According to r2SCAN+rVV10, a single adatom of Bi at a step of type A (square microfacet) on Pd(111) (remark: the slab's magnetism may be an artefact) has an energy at the step's foot relative to the terrace of -0.889 eV.

According to RPBE, a single Cr adatom at a close-packed step of Ni(100) has an energy at the step's foot relative to the terrace of -0.444 eV.

According to r2SCAN+rVV10, a single Mn adatom at an A step (with a square microfacet) of Al(111) (remark: the adatom is metastable, as it's lower once it enters or rearranges the surface) has an energy at the step's foot relative to the terrace of -1.016 eV.

At the r2SCAN+rVV10 level, one adsorbed manganese atom at a step with a triangular microfacet (B type) on the (0001) surface of rhenium shows an energy at the step's foot relative to the terrace of -0.432 eV.